compound & system & functional & remark & result \\
\hline
amorphous In-Ga-Zn-O (In:Ga:Zn = 3:1:2) & O atom (bonded to 1 In, 2 Ga and 1 Zn at 2.01 to 2.15 Å), undefected host, quenched structure no. 3 & r²SCAN & such values missed their lab check; a learned potential made the glass & C_Q (e²qQ/h) of ¹⁷O -2.77 MHz; electric field gradient asymmetry parameter 0.76 \\
amorphous InGaZnO$_{4}$ quenched at 270 K/ps & O atom (bonded to 1 In, 2 Ga and 1 Zn; 2.65 Å from the defect) at interstitial H (charge -1; as H on metal; nearest metals Zn at 1.7 Å, Zn at 1.7 Å, Zn at 2.4 Å, Zn at 2.5 Å and Zn at 3.0 Å) & r²SCAN & such values missed their lab check; a learned potential made the glass; usually not the lowest form at this charge & C_Q (e²qQ/h) of ¹⁷O -2.35 MHz; electric field gradient asymmetry parameter 0.45 \\
indium zinc oxide (amorphous, 2 In per 1 Zn) & O atom (bonded to 3 In and 1 Zn; 3.64 Å from the defect) at interstitial H (charge -1; as a hydroxyl; nearest metals Zn at 2.6 Å, In at 2.7 Å, In at 2.8 Å, Zn at 2.9 Å and In at 3.1 Å) & r²SCAN & such values missed their lab check; a learned potential made the glass; it may ionize in a larger cell; metals trap two of the electrons, and in HSE06 such forms are almost never as stable as charge +1; the sign means little, as η is near 1 & C_Q (e²qQ/h) of ¹⁷O -2.25 MHz; electric field gradient asymmetry parameter 0.92 \\
indium gallium oxide (amorphous, 1 In per 1 Ga) & O atom (bonded to 1 In and 3 Ga; 3.47 Å from the defect) at interstitial H (charge -1; as H on metal; nearest metals Ga at 1.6 Å, In at 1.8 Å, Ga at 3.3 Å, In at 3.3 Å and In at 3.5 Å) & LAK on r2SCAN geometries & such values missed their lab check; a learned potential made the glass; usually not the lowest form at this charge; includes a lasting rearrangement of the glass & C_Q (e²qQ/h) of ¹⁷O 1.88 MHz \\
indium gallium oxide (amorphous, 2 In per 1 Ga) & O atom (bonded to 2 In and 1 Ga at 1.83 to 2.11 Å), undefected host, quenched structure no. 1 & LAK on r2SCAN geometries & such values missed their lab check; a learned potential made the glass & C_Q (e²qQ/h) of ¹⁷O 4.98 MHz \\
amorphous In-Ga-Zn-O (In:Ga:Zn = 1:1:4) & O atom (bonded to 4 Zn; 3.63 Å from the defect) at an O vacancy holding two H (charge 0; as two H on metals; the missing O was bonded to 4 Zn; nearest metals Zn at 1.9 Å, Zn at 2.0 Å, Zn at 2.1 Å, Zn at 2.1 Å and Zn at 3.7 Å) & LAK on r2SCAN geometries & such values missed their lab check; a learned potential made the glass; includes a lasting rearrangement of the glass & C_Q (e²qQ/h) of ¹⁷O 0.59 MHz \\
amorphous In-Ga-Zn-O (In:Ga:Zn = 1:1:2) & O atom (bonded to 2 Ga and 1 Zn at 1.84 to 1.97 Å) (the lower in coupling of 2 such), undefected host, quenched structure no. 5 & LAK on r2SCAN geometries & such values missed their lab check; a learned potential made the glass & C_Q (e²qQ/h) of ¹⁷O 3.83 MHz \\
indium zinc oxide (amorphous, 1 In per 3 Zn) & O atom (bonded to 1 In and 3 Zn; to 1 In and 4 Zn without the defect; 3.80 Å from the defect) at an O vacancy holding one H (charge -1; as H on metal; the missing O was bonded to 1 In and 3 Zn; nearest metals In at 1.4 Å, Zn at 1.8 Å, Zn at 2.1 Å, Zn at 2.7 Å and Zn at 3.3 Å) & LAK on r2SCAN geometries & such values missed their lab check; a learned potential made the glass; it may ionize in a larger cell; metals trap two of the electrons, and in HSE06 such forms are almost never as stable as charge +1 & C_Q (e²qQ/h) of ¹⁷O 2.27 MHz \\